Computed values

formula, case, theory, remark, change in adsorption energy from the clean surface (positive if weaker) [eV]
"H2 adsorbed on the N-precovered (13.8 nm⁻²), Al/Sc-terminated Al3Sc(111) surface", lateral cell area: 1.16 nm², optB88-vdW//rev-vdW-DF2, the same calculation in rev-vdW-DF2 missed its lab check on clean surfaces; the surface itself rearranges; the layer rearranges into a lower form than its reference; the layer is metastable; it binds differently on the clean surface, 0.17
atomic H adsorbed on Si-terminated CoSi2(111) precovered with 1.3 Co(Cp) per nm², lateral cell area: 1.49 nm², RPBE//rev-vdW-DF2, the same calculation in rev-vdW-DF2 missed its lab check on clean surfaces; the clean surface's cell may differ in width, 0.09